DFT results

O/Nb(110); HSE06 (our DFT code, free layers: 2, k points: 12, layers: 4, vacuum ang: 17); adsorption energy E$_{ads}$ of O at 1/4 monolayer -4.92 eV; adsorption energy of oxygen on increasing the coverage from 1/4 to 1/2 ML -4.64 eV; E$_{ads}$(O) from 1/2 to 1 ML -3.85 eV; Δφ(θ = 1/4 ML) -0.25 eV
Pt hopping along Si⁴⁺-O-Si⁴⁺ in amorphous SiO2, model A (across 5: Si-O-Si 125°) at -5.0% strain; PET-MAD (a learned potential); total-energy change for the migration step 0.193 eV; migration energy barrier 1.22 eV
a Σ9(221) grain boundary in Cu with its tight atom taken out; PET-MAD (a learned potential); GB segregation energy E$_{seg}$ per defect -1.19 eV; grain boundary energy 0.873 J m⁻²; GB expansion e$_{GB}$ 0.251 Å
oxygen on Ir(111) at +5% strain; HSE06 (VASP, free layers: 2, layers: 4); adsorption energy E$_{ads}$ of O at 1/4 monolayer -2.28 eV; adsorption energy of oxygen on increasing the coverage from 1/4 to 1/2 ML -1.27 eV; E$_{ads}$(O) from 1/2 to 1 ML -1.38 eV; Δφ(θ = 1/4 ML) 0.25 eV
oxygen on a monolayer of Pt on Os on Ru(0001) at +5.5% strain; PET-MAD (a learned potential); adsorption energy E$_{ads}$ of O at 1/4 monolayer -1.91 eV; adsorption energy of oxygen on increasing the coverage from 1/4 to 1/2 ML -1.39 eV; E$_{ads}$(O) from 1/2 to 1 ML -0.474 eV; frequency of the oxygen vibration normal to the surface at 1/4 ML coverage 387 1/cm
N migration along Si²⁺-B-Si⁴⁺ (B substituting for O) at the Si(001)/SiO$_{2}$ interface under +5.0% strain (model B, across site 32, Si-O-Si angle 168°); PET-MAD (a learned potential); total-energy change for the migration step -0.325 eV; migration energy barrier 2.78 eV
a-Ti$_{0.50}$Si$_{0.50}$/Si (contact sample 15, dopant: Sb_Si, plane 2, site 1, NN: 4 Si); r²SCAN; ΔV on dopant incorporation 8.19 Å³; residual energy (dopant removed) 0.00011 eV; magnitude of the residual volume change after removing the dopant 0.025 Å³
antimony replacing silicon at site 3 (surrounded by 1 Mo and 4 Si) in atomic plane 2 of sample 1 of an amorphous Mo$_{0.33}$Si$_{0.67}$ contact on silicon; r²SCAN; ΔV on dopant incorporation 6.09 Å³; residual energy (dopant removed) 0.0024 eV; magnitude of the residual volume change after removing the dopant 0.15 Å³
Si hopping along O-Ge(for Si⁴⁺)-CH2(for O) at a Si(111)/SiO2 interface, model A (around 16: Si-O-Si 139° and 152°); PET-MAD (a learned potential); formation energy with respect to the atom in crystalline silicon 2.53 eV; total-energy change for the migration step 0.743 eV
S for Si in plane 2 (site 4, with 1 Co and 4 Si as neighbours) at a contact of amorphous Co0.50Si0.50 on Si, sample 2; a tunnelling model on r2SCAN (VASP, relaxed); log10(contact resistivity in ohm-cm²) -9.36
Σ9(221) grain boundary in Ir with substitutional Cl at the tight site; PET-MAD (a learned potential); GB segregation energy E$_{seg}$ per defect -1.60 eV; GB expansion e$_{GB}$ 1.15 Å
COF2 leaving H2(H3C)Si-OCF3; CCSD(T) at the basis limit; activation energy 1.486 eV; energy of reaction -0.070 eV
a-Ni$_{0.50}$Si$_{0.50}$/Si (contact sample 4, dopant: Al_Si, plane 2, site 3, NN: 4 Si); a tunnelling model on HSE06+SOC (our DFT code); log10(contact resistivity in ohm-cm²) -9.29
a Σ7 twist (0001) grain boundary in Ru with C in hole 2; PET-MAD (a learned potential); GB segregation energy E$_{seg}$ per defect -0.471 eV; GB expansion e$_{GB}$ 0.226 Å
Σ9(221) grain boundary in Cu with C at interstitial sites 1 and 3, O at the loose substitutional site and S at the tight substitutional site; PET-MAD (a learned potential); GB segregation energy E$_{seg}$ per defect -0.453 eV; grain boundary energy -0.639 J m⁻²; GB expansion e$_{GB}$ 2.27 Å
a-SiO$_{2}$ model A with Mg migrating along O-Si(IV)-O around site 41 (Si-O-Si = 128° and 150°, charge state +2); PET-MAD (a learned potential); form. energy (ref. atom in c-Si and same-charge host) -2.02 eV; total-energy change for the migration step 0.0657 eV